r2SCAN with HSE06 band edges run on cubic SrTiO3 in Pm-3m, In on Ti's site, in the growth that favours it most, with chemical potentials relative to the elements of -3.1 eV for In and -8.87 eV for Ti (remark: not checked against measurements) finished: E_f(q = -1, E_F = E_VBM) = 2.14 eV, defect formation energy E^f for a mid-gap Fermi level = 0.48 eV
harmonic transition-state theory on RPBE//rev-vdW-DF2 run on the reaction SiCl2N(C(CH3)(NCH(CH3)2))(CH(CH3)2)* → iPr-amd* + SiCl2* on Ni-terminated δ-Ni2Si(100) (axes b < a < c), iPr-amd: N,N'-diisopropylacetamidinate finished: log10 k_fwd (s⁻¹) at 200 °C = 6.5, log10 k_fwd (s⁻¹) at 300 °C = 7.5, log10 k_fwd (s⁻¹) at 400 °C = 8.2, 300 °C reverse rate constant per site at unit coverages, log10(k/s⁻¹) = 5.1
rev-vdW-DF2//r2SCAN+rVV10 run on Si0.5Ge0.5(100)-(2×1), with one H on each dimer atom, etch step (*Ge)2(*SiH)GeH + HF(g) → (*Ge)2GeHF + *SiH2 (HF breaking the Ge-Si dimer bond), 1.22 nm² cell (remark: r2SCAN+rVV10 missed its lab check on barriers; one random arrangement of the alloy) finished: activation energy from the adsorbed state = 1.34 eV, apparent activation barrier relative to the separated reactants = 1.22 eV, reverse reaction barrier = 1.66 eV, largest cumulative energy rise between any state and a later one on the reaction pathway = 1.34 eV
r2SCAN run on amorphous multicomponent oxide with In, Ga and Zn cations in a mole ratio of 4:2:3, Ga atom (bonded to 4 O; to 5 O without the defect; 2.21 Å from the defect) at an O vacancy (charge +2; the missing O was bonded to 1 In, 2 Ga and 1 Zn; nearest metals In at 2.2 Å, Ga at 2.2 Å, Ga at 2.4 Å, Zn at 3.1 Å and Ga at 3.2 Å) (remark: such values missed their lab check; a learned potential made the glass; the structure isn't a minimum in HSE06) finished: ⁷¹Ga C_Q = -24.7 MHz, asymmetry η_Q of the quadrupole coupling tensor = 0.64
B2GP-PLYP-D3(BJ)//ωB97X-D3(BJ) run on gas-phase dissociative electron attachment e⁻ + tBuI → tBu⁻ + I, parent molecule: tert-butyl iodide (remark: not checked against measurements) finished: thermodynamic threshold energy at 0 K = 2.40 eV
RPBE on rescaled r2SCAN geometries run on TaB2 in P6/mmm, H bound to the Ta vacancy, hydrogen absorbed from gaseous H2 at a site bordered by 1 B, counting the cost of creating the vacancy by moving one Ta to its elemental phase (remark: not checked against measurements; the real crystal is probably full of vacancies, unlike this ideal one) finished: energy of solution ΔE_sol (ZPE not included) = 1.71 eV, ΔE_sol (with r2SCAN ZPE correction) = 1.77 eV
optB88-vdW//rev-vdW-DF2 run on reaction SiO* → O* + Si* on Ru/Si-terminated CsCl-type RuSi(110) (remark: the same calculation in rev-vdW-DF2 missed its lab check) finished: transition-state energy relative to the gas-phase reactant = -1.05 eV
PBE0-D3(BJ)/SMD//B3LYP-D4 with 12 explicit outer waters run on addition of H⁺ and NCS⁻ to [TaO(OH)3(H2O)2](aq) with loss of H2O to produce [Ta(NCS)(OH)4(H2O)](aq), ligand, in any protonation state: thiocyanate (remark: not checked against measurements, and ωB97M-V/SMD's mean absolute error on binding constants is 1.8 log units) finished: common logarithm of the reaction equilibrium constant at 25 °C = 6.5